Calculated properties

PBEsol run on Hf3Ta3BC5 (Cm), -1.6% biaxial strain in the (001) plane finished: longest distance from C to its first shell of neighbours = 2.302 Å, strain normal to the (001) plane = 0.949 %
PBEsol run on Ti5Mo2C3N4 (Imm2), +1.5% biaxial strain in the (100) plane finished: longest distance from C to its first shell of neighbours = 2.202 Å, strain normal to the (100) plane = -0.924 %
LDA run on Mo2C (Pbcn), at 2.5 GPa finished: longest distance from C to its first shell of neighbours = 2.095 Å, change in volume = -0.746 %
PBE run on Ti2NbTa2C5 (C2/m), +0.75% biaxial strain in the (100) plane finished: longest distance from C to its first shell of neighbours = 2.275 Å, strain normal to the (100) plane = -0.418 %
r2SCAN run on Hf4ZrCN4 (Imm2), -1.6% biaxial strain in the (001) plane finished: longest distance from C to its first shell of neighbours = 2.288 Å, strain normal to the (001) plane = 1.052 %
r2SCAN run on WMo3C4 (Pmm2), +1.6% biaxial strain in the (001) plane finished: longest distance from C to its first shell of neighbours = 2.228 Å, strain normal to the (001) plane = -0.942 %
PBEsol run on Ti8CN3 (C222), at 12 GPa finished: longest distance from C to its first shell of neighbours = 2.045 Å, change in volume = -5.612 %
PBEsol run on TaNb4C5 (C2/m), -3% uniaxial strain along [010] finished: longest distance from C to its first shell of neighbours = 2.248 Å, mean transverse strain = 0.769 %
PBE run on NbW3C4 (Imm2) finished: longest distance from C to its first shell of neighbours = 2.260 Å
PBE run on Ta3WC4 (C2/m), -1.5% biaxial strain in the (001) plane finished: longest distance from C to its first shell of neighbours = 2.273 Å, strain normal to the (001) plane = 0.964 %
PBE run on BC2N (P2221), at 4 GPa finished: longest distance from C to its first shell of neighbours = 1.573 Å, change in volume = -1.040 %